First-principles data

formula & space group & method & remark & mixing enthalpy with respect to C2/c Ag₂In and C2/c Cu₂In [meV per atom] \\
\hline
triclinic Cu₃AgIn₂ & P1 & DFT (PBEsol) & doubtful: the cell and its end members may not have kept one structure & 4.095 \\